Computed values

Formula, Space group, System, Theory, Remark, Surface energy [J/m2]
InHf₂ZrS₆(0001) surface, Cm, -, r2SCAN+rVV10, -, 0.16
bcc caesium(100) surface, -, -, r2SCAN+rVV10, -, 0.10
ZrSnO₄(110) surface, P2/c, -, PBEsol, -, 1.28
La₂CuNbO₆(101̄) surface, P2₁/c, -, r2SCAN, -, 0.77
Ag4GaTa3O12, P21/m, (010) surface, r2SCAN, -, 0.91
ZnZrO3, R-3, (10-17) surface, r2SCAN, -, 0.79
Ti2B, Fm-3m, (111) surface, r2SCAN, -, 2.03
tin dichloride(101̄1) surface, P3̄m1, -, r2SCAN+rVV10, -, 0.10
TlAlAs₂(101) surface, I4̄2d, -, r2SCAN, may be polar, 0.74
LuHf₂Os₆(011̄2) surface, R3̄m, -, r2SCAN, -, 2.77
Ca₂PtSi₃(101̄1) surface, P6/mmm, -, r2SCAN, -, 1.22
Rb2ZnSiH6, P63mc, (10-11) surface, r2SCAN, -, 0.14
Cu₁₁As(113) surface, P4/mmm, -, r2SCAN, -, 1.31
ZrSe(105) surface, I4₁md, -, r2SCAN, -, 1.56
Zr₂Sn(112̄0) surface, P6₃/mmc, -, r2SCAN, -, 1.39
Co₃Ge₂(101̄1) surface, R3̄m, -, r2SCAN, -, 1.40
TiCoGe(202̄1) surface, P6̄2m, -, r2SCAN, -, 1.96
HfZrC(011̄3) surface, P3m1, -, r2SCAN, -, 1.95
Ni₅AlSi(211) surface, P4/mmm, -, r2SCAN, -, 2.28
Zn₁₅Sn₈GeSi₈As₃₂(201) surface, P4̄, -, r2SCAN, -, 0.74
B₂CS(101) surface, I4̄2d, -, r2SCAN, -, 1.61
CsZrTe₂(011̄2) surface, R3̄m, -, r2SCAN+rVV10, -, 0.43
MgSi₄C₄O(0001) surface, P3m1, -, PBEsol, may be polar, 2.41
Ag₂HgSnTe₂S₂(001) surface, C2, -, r2SCAN+rVV10, -, 0.38
NaLiNb₂Te₄(010) surface, Pnnm, -, r2SCAN+rVV10, -, 0.54
Mn₄OsPd₂₇(111) surface, Pm3̄m, -, r2SCAN, -, 1.58
Ba₃Co₄Al₁₇(010) surface, Cmmm, NSP calculation, r2SCAN, -, 0.74
Li4Sr2CaSi2N6, C2/m, (201) surface, r2SCAN, -, 0.58
TiVB3, Cmcm, (170) surface, r2SCAN, -, 3.47
Li2MgSiTe4, I-4, (121) surface, r2SCAN+rVV10, -, 0.49
CaSiTeO₆(112̄4) surface, P6₃22, -, r2SCAN, -, 1.14
Ba3SiO5, I4/mcm, (112) surface, r2SCAN, may be polar, 1.47